Calculated properties

polar orthorhombic (Pca21) Hf0.5Zr0.5O2 with La on 12.5% of the cation sites and compensating vacancies on 3.12% of the O sites, zero stress, single Hf14Zr14La4O62 SQS, homogeneous polarization switching via Pbcm, O ions crossing the cation planes by DFT (PBEsol) (remark: the same calculation in r2SCAN+rVV10 missed its lab check; includes an atom's hop to another site; real films switch at far lower fields) → intrinsic coercive field from the maximum slope of the switching path, forward 16.0 MV/cm, Ec,int from the path's maximum slope, backward direction 32.0 MV/cm
scission of surface-bound RhCl(CO)2 into surface-bound RhCl(CO) and CO on Rh(111) predosed with H to 6.0 atoms/nm², surface cell area 1.01 nm² by harmonic transition-state theory on RPBE//rev-vdW-DF2 (remark: the saddle has no imaginary mode on a rigid slab; the saddle is mainly another motion than the bond's breaking; may be too fast, as any rise to the separated fragments isn't counted) → log10(k1/s⁻¹), forward step, T = 200 °C 10.6, log10(k1/s⁻¹), forward step, T = 300 °C 11.0, log10(k1/s⁻¹), forward step, T = 400 °C 11.2, log10 of the reactive sticking coefficient at 300 °C, neglecting site blocking by the layer 0.0
MoN (Pnma), Cu migration by the vacancy mechanism, on Mo's site, paired with a vacancy of Mo, axes b < c < a, rich limits set by the pure elements or spontaneous vacancies, ignoring other compounds by PBEsol on r2SCAN geometries (remark: the same calculation in r2SCAN missed its lab check; the perfect host can distort, which makes this less sure; a structure wasn't relaxed in its final electronic state; diffusion in real samples may be far faster) → activation energy of diffusion with equilibrium vacancies, Mo-rich 3.68 eV, activation energy of diffusion with equilibrium vacancies, N-rich 2.61 eV
diffusion of the interstitial C along the Σ5 (310)[001] symmetric tilt grain boundary in CsCl-type NiAl by RPBE (remark: not checked against measurements) → point-defect segregation energy from bulk NiAl (negative if exothermic) -1.57 eV
glassy Ga2O3, O atom (bonded to 4 Ga at 1.90 to 2.01 Å), undefected host, quenched structure no. 2 by r2SCAN with semicore states (remark: such values missed their lab check; a learned potential made the glass) → ¹⁷O NMR quadrupolar coupling parameter C_Q -0.74 MHz
Ru(0001) with an adatom, reaction Ru(acac)2* + Hacac(g) → Ru(acac)3* + 0.5 H2(g) at the added Ru atom (originally bonded to 3 Ru), 1.57 nm² cell by r2SCAN+rVV10 (remark: not checked against measurements; crowded by its periodic images; its electronic state is in doubt) → reaction energy of the ligand's uptake -1.27 eV
polar o-Hf0.5Zr0.5O2 co-doped on the cation sublattice with Sc (3.12%) and P (3.12%), fully relaxed Hf15Zr15ScPO64 supercell, one special quasi-random structure by hybrid DFT (HSE06) (remark: not checked against measurements) → theoretical energy band gap (counting any defect levels) 5.5 eV
gaseous HfCl2Br⁺, singlet, cation of: bromodichlorohafnium by ωB97X-D3(BJ) → stockholder (Hirshfeld) charge on Hf 1.03 e, charge on each chlorine atom by Hirshfeld partitioning -0.03 e, stockholder (Hirshfeld) charge on Br 0.03 e
adsorbate-free W(110), C atom (in C6H6N; bonded to H and 2 C, and to W of the surface; C-C 1.43 to 1.46 Å, C-surface W 2.49 Å) of the adsorbed product of the step aniline → NHPh* + H* (aniline dissociates at a bond to H), adsorbate coverage of 0.88 per nm² by r2SCAN ΔSCF on r2SCAN+rVV10 geometries (remark: not checked against measurements; the product may have lower forms) → C 1s binding energy shift vs. gaseous aniline (reference C bonded to H and 2 C, bond lengths to non-H atoms 1.39 and 1.40 Å) after adding the work function of the surface without the adsorbate -0.45 eV, initial-state part of the C 1s shift (relative to C bonded to H and 2 C in gaseous aniline, 1.39 and 1.40 Å from its heavy neighbours, after adding the adsorbate-free surface's work function) 2.39 eV, final-state (screening) part of the C 1s shift (relative to C bonded to H and 2 C in gaseous aniline, 1.39 and 1.40 Å from its heavy neighbours, after adding the adsorbate-free surface's work function) -2.84 eV
Al(CH3)3 + TiI4 → Al(CH3)3I + TiI3 reaction with all species adsorbed on Al-terminated Al3Ti(110) by RPBE//rev-vdW-DF2 (remark: close to its periodic image, so may depend on the cell's size; the path may rise further; a much lower path may exist; only an estimate, as no saddle converged) → ETS − EIS, with the reactants adsorbed separately as the initial state 1.74 eV
monoclinic zirconia, H interstitial by DD-RSH-CAM (remark: a lower state may be missing; this method missed its lab check) → (1+/1-) charge transition level above the VBM 4.75 eV, (1+/1-) charge transition level below the CBM 1.53 eV
clean TiN(100), reaction Hf(MeCp)2Me(OMe) → Hf(MeCp)2(OMe)* + Me* (Hf(MeCp)2Me(OMe) = methoxo(methyl)bis(methylcyclopentadienyl)hafnium), in-plane cell area 1.16 nm², pressure of the gas 10 Pa by transition-state theory on r2SCAN+rVV10 (remark: this method missed its lab check on sticking probabilities; a higher saddle may lie on the way; crowded by its periodic images) → Arrhenius activation energy Ea with the adsorbed state as initial state, T = 250 °C 0.63 eV, log10 A (s⁻¹), reaction from the adsorbed state, 250 °C 12.5, log10 of the surface reaction rate constant relative to the adsorbed state, k in s⁻¹, T = 250 °C 6.4, log10 of the reverse rate constant in s⁻¹ at 250 °C 4.2, log10 of the gross forward rate per site in s⁻¹ at 250 °C, not corrected for the reverse reaction 2.8
(-111)-oriented monoclinic HfO2 after surface hydroxylation (2.3 × 10¹⁴ terminal and 2.3 × 10¹⁴ bridging OH groups/cm²), surface Hf atom (bonded to 6 O, and to O of the adsorbate; 1.5 Å below the adsorbate-free surface's top heavy atom) beside the adsorbed product of the step O-H* + Hf(MeCp)2Me(OMe) → O-Hf(MeCp)2(OMe)* + CH4, adsorbate coverage of 0.76 per nm² by HSE06 ΔSCF on r2SCAN+rVV10 geometries (remark: its lab check passed, but had no case like this; the product may have lower forms; less sure for a transition metal in a compound) → ΔBE(Hf 4f7/2) vs. the substrate peak 0.20 eV
CdTe (F-43m), slip by 1/2[1-10] on (111), in the shuffle set, with 2×10²⁰ free holes per cm³ by PBEsol on r2SCAN geometries (remark: not checked against measurements) → γus (normal relaxation only) 455 mJ/m²
SiO2/4H-SiC (polar faces, model 3), C atom (bonded to 4 Si at 1.90 to 1.96 Å; 1.9 Å from the defect's centre; 1.2 Å into the 4H-SiC from the interface at the Si face (0001) of 4H-SiC) at a Si dangling bond (backed by three C) (charge 0; spin moment 1 μB; 0.7 Å into the 4H-SiC from the interface at the Si face (0001) of 4H-SiC) in a stack by r2SCAN ΔSCF on HSE06 geometries (remark: atoms' shifts narrowly missed their lab check; one small model of the interface; the mean of any spin-split line) → C 1s chemical shift relative to the same atom in the absence of the defect 0.03 eV
Ca and Si co-doped wurtzite AlN (8.33% and 8.33% of cation sites, respectively), (0001) epitaxial film, +1% biaxial strain, alloy modeled by one Al40Ca4Si4N48 SQS by r2SCAN+rVV10 → mean Born effective charge of aluminum at right angles to the c axis 2.56 e, mean Z*33 of Al (3 ∥ c) 2.70 e, mean Born effective charge of calcium at right angles to the c axis 2.14 e, mean Z*33 of Ca (3 ∥ c) 2.22 e, mean Born effective charge of silicon at right angles to the c axis 3.10 e, mean Z*33 of Si (3 ∥ c) 3.31 e